DFT results

formula, space group, system, method, remark, result
In2AlAs3, Pm, "Sn_{Al} defect (site 1 of 2), 1 in every 4 substituted", LDA, doubtful: it includes the strain energy of another functional's geometry, substitutional energy 1.29 eV
Ca2ScAg3, P4/mmm, "v_{Ca}× defect, 24-atom cell, chemical potentials of the pure elements", PBEsol, -, energy of formation 1.85 eV
AlGaTiO5, Cmc2_1, -, LAK, doubtful: it includes the strain energy of another functional's geometry, E_f -2.97 eV per atom
Y3Zn2Al3, Cmcm, "neutral Y vacancy (next to 5 Al, 6 Y and 4 Zn), 48-atom cell, from the pure elements", r2SCAN, -, energy of formation 2.66 eV
CrPd5Te, P4/mmm, "P substituting for Te, 1 in 4", MACE-MPA-0 (machine-learned potential), not the ground state, substitutional energy -0.27 eV
Y2Pd4Ga3Ge, P-4m2, "neutral Pd vacancy (site 3 of 3), 30-atom cell, from the pure elements", BEEF-vdW, doubtful: it includes the strain energy of another functional's geometry, energy of formation 0.96 eV
(0 0 1)-oriented UCrO4 surface, P2_1/c, t_film = 5.3 Å, r2SCAN, doubtful, valence band maximum below the vacuum level 4.17 eV
Y6Rh5Pd, Cmmm, "(010) surface, 14.4 Å film", PBEsol, -, surface energy 1.38 J/m²
(10-10)-oriented Sc2PdGa3 surface, P6_3/mmc, t_film = 9.1 Å, SOGGA, -, computed Eg 0.00 eV
CsRhSe2, P-3m1, "neutral Rh interstitial, 36-atom cell, from the pure elements", r2SCAN, -, energy of formation 2.52 eV
NbTi5O12, C2/m, "H_{i}× defect, supercell size: 36 atoms", PBEsol+DMFT, doubtful: the result may have an error that comes from the set-up or the analysis, largest screened d-shell local moment in the paramagnetic phase 0.151 μ_B; largest instantaneous d-electron local moment 1.372 μ_B
ScTiPd2, P4/mmm, "Sc_{Pd}× defect, supercell size: 32 atoms", r²SCAN+rVV10+SOC, -, density of states N(E) averaged over approximately EF ± 0.4 eV 1.084 states/eV per atom